Crystal, Case, Functional, Remark, "Solute binding energy relative to a substitutional site in bulk TiSi2, negative if bound [eV]"
S replacing Si at the (011) twin boundary in C54-phase TiSi2, "substituting for Si 2.0 Å from the boundary plane, one solute atom per 1.13 nm², with a the shortest axis and c the longest", DFT (r2SCAN), not checked against measurements, 0.05